Simulation summary

At the hybrid DFT (HSE06) level, an O atom (bonded to 1 Ga at 1.85 Å and 3 Zn at 2.06 to 2.18 Å; 4.9 Å from the defect's centre; 5.9 Å into the amorphous InGaZn4O7 from the other interface) at an O vacancy (charge +2; 5.5 Å into the amorphous InGaZn4O7 from the interface) in a stack of amorphous HfO<sub>2</sub>/amorphous InGaZn<sub>4</sub>O<sub>7</sub> heterostructure (remark: one small model of the interface; includes a wider rearrangement of the stack) shows a q<sub>IAO</sub>(O) in the ground state of -1.15 e.
At the ωB97X-D3(BJ) level, the gas-phase reaction of Ta(N(CH<sub>3</sub>)<sub>2</sub>)5 with Si<sub>2</sub>H<sub>6</sub> to form Ta(N(CH<sub>3</sub>)<sub>2</sub>)4(SiH<sub>3</sub>) and SiH<sub>3</sub>N(CH<sub>3</sub>)<sub>2</sub> shows a R_Ta–N (reacting bond in reactant 1) of 2.02 Å, a BO_Mayer(Ta–N) of the reacting bond in reactant 1 of 1.10, a net charge on the Ta atom in reactant 1 by Hirshfeld partitioning of 0.73 e, a reacting Si–Si bond distance in reactant 2 of 2.33 Å, a Mayer bond order of the reacting Si–Si bond in the second reactant of 0.95 and a Hirshfeld charge q(Si) at the reaction centre of the second reactant of 0.2 e.
At the hybrid DFT (HSE06) level, a defect pair of a substitutional C impurity at the O site and a substitutional C impurity at the O site in monoclinic zirconia (charge -1, spin 1/2, on the O site with 4 Zr at a mean 2.21 Å and the O site with 3 Zr at a mean 2.09 Å, about C1 symmetry, nucleus: Zr with 5 O at 2.04 to 2.51 Å and 2 C at 2.14 to 2.18 Å, 2.18 Å from the atom with the most spin) (remark: not checked against measurements; this charge is never the stable one) shows a ⁹¹Zr quadrupole coupling constant C<sub>Q</sub> of -60.8 MHz and a η<sub>Q</sub> of 0.36.
According to HSE06-D3(BJ)//r2SCAN+rVV10, the etch step (*CH2)Si(CH3)3 + HF(g) → *CH3 + SiF(CH3)3(g) (HF breaking the last Si-C back bond) on (101)-oriented α-cristobalite SiO<sub>2</sub> with 4.9 single surface silanol groups per square nanometer (in-plane cell area of 1.63 nm²) has a calculated electronic gap of the starting thin slab model, counting surface states of 6.50 eV, a highest occupied orbital energy of the initial slab on the absolute vacuum scale of -7.78 eV, a slab LUMO energy vs. vacuum before the reaction step of -1.28 eV, a calculated thin-slab energy gap at the reaction saddle point, taking surface states into account of 6.83 eV, a calculated HOMO–LUMO gap of the thin slab after the step (including surface states, any gaseous product removed) of 7.46 eV and a highest occupied energy level of the slab relative to vacuum after the reaction step and removal of any gaseous product of -8.80 eV.
At the LAK on r2SCAN geometries level, an O atom (bonded to 2 Ga and 1 Zn; 1.67 Å from the defect) at interstitial H (charge +1; as a hydroxyl; nearest metals Ga at 2.4 Å, Ga at 2.5 Å, Ga at 2.6 Å, In at 2.8 Å and Zn at 2.8 Å) in amorphous 2:3:1 indium-gallium-zinc oxide (remark: such values missed their lab check; a learned potential made the glass) shows a ¹⁷O NMR quadrupolar coupling parameter C_Q of -4.48 MHz.
According to harmonic transition-state theory on RPBE//rev-vdW-DF2, the reaction Ni(acac)2* → Ni(CH3C(O)CHC(CH2)O)(acac)* + H* on Ni/Si-terminated NiSi(111) precovered with 1.3 acac per nm² (1.54 nm² cell, acac: acetylacetonate) (remark: may be too fast, as any rise to the separated fragments isn't counted; the reactant is unbound in this method, so this means little) has a log10 of the forward rate coefficient in s⁻¹ at 200 °C of 0.0, a log10 of the forward rate coefficient in s⁻¹ at 300 °C of 2.2 and a log10 of the forward rate coefficient in s⁻¹ at 400 °C of 3.8.
At the r2SCAN+rVV10 level, the reaction PH2C(CH3)3(g) → PHC(CH3)3* + H* (dissociative adsorption) at two atoms of one trimer (bare As and bare As) on clean GaAs(111)B-2×2 (1.66 nm² cell) (remark: this method missed its lab check on barriers) shows a ΔE‡ (from the adsorbed state) of 2.27 eV, a saddle-point energy relative to the separated reactants of 1.85 eV, a reverse activation energy of 1.88 eV and an overall energy barrier (largest rise from any state to a later one) of 2.27 eV.
At the DFT (r2SCAN) level, an O atom (bonded to 2 In and 2 Zn; to 1 In and 2 Zn without the defect; 3.92 Å from the defect) at an O vacancy (charge +2; the missing O was bonded to 4 In; nearest metals In at 1.8 Å, In at 2.4 Å, In at 2.9 Å, In at 3.0 Å and Zn at 3.2 Å) in non-crystalline In-Zn oxide of metal composition In:Zn = 5:1 (remark: not checked against measurements; a learned potential made the glass; without the cell's charged background, about 0.2 eV higher per unit of positive charge; with the core hole its sign may differ) shows an O 1s binding energy shift in the initial-state approximation, relative to the O mean in the pristine film of 0.14 eV and an initial-state contribution to the O 1s binding energy shift, referenced to the same atom with no defect present of 0.64 eV.
At the hybrid DFT (HSE06) level, a substitutional Ag impurity at the Mg site in normal spinel magnesium aluminate shows a zero-phonon energy for electron capture at a centre of charge 0 of 4.60 eV, a lattice reorganization energy λ (e⁻ capture, initial q = 0) of 1.04 eV, an average vibrational quantum for electron capture by a centre of charge 0 of 89 meV, a lower-bound estimate of the Huang–Rhys parameter S for electron trapping in charge state 0 of 11.6, a classical electron capture barrier ΔE<sub>b</sub> (initial charge 0) of 3.06 eV and a PL peak position for radiative electron capture by the 0 charge state of 3.56 eV.
At the RPBE//rev-vdW-DF2 level, an adlayer of atomic C on Al-terminated Ni2Al3(10-11) (1.21 nm² cell) (remark: not checked against measurements; lies above a mixture of thinner and denser layers in rev-vdW-DF2) shows an adlayer formation energy per adsorbate at 5.0/nm², with gaseous CH<sub>4</sub> and H<sub>2</sub> as reference states of 2.00 eV.
According to RPBE on rescaled r2SCAN geometries, an added carbon atom in amorphous Ta<sub>4</sub>N<sub>5</sub> (averaged over supercells, no ZPE correction) (remark: not checked against measurements; a most stable site has a host atom moved to another place, and a lower one may have been missed; an unconverged hop may be higher; a cell of the glass isn't fully settled; the settled glass's own saddles weren't calculated, which makes the barrier unsure; for H in metallic glasses such barriers are mostly above the measured ones; a learned potential made the glass) has a diffusion activation energy of 3.90 eV.
According to rev-vdW-DF2, Cu(hfac)(cod) adsorbed on Al-terminated θ-CuAl2(001) precovered with 21.9 Cu per nm² (1.83 nm² cell, cod: 1,5-cyclooctadiene, hfac: hexafluoroacetylacetonate) (remark: the surface itself rearranges; the layer rearranges into a lower form than its reference; an adsorbed state may be short-lived; it may split as it lands; the layer is metastable) has a nearest-neighbor distance from adsorbate Cu to surface Cu of 2.52 Å, a smallest bond length between O of the adsorbate and Cu of the surface of 2.08 Å, a smallest bond length between C of the adsorbate and Cu of the surface of 2.23 Å, a maximum C-C bond length within the adsorbate of 1.55 Å, a longest Cu–C bond in the adsorbed species of 2.25 Å and a longest O–C bond in the adsorbed species of 1.27 Å.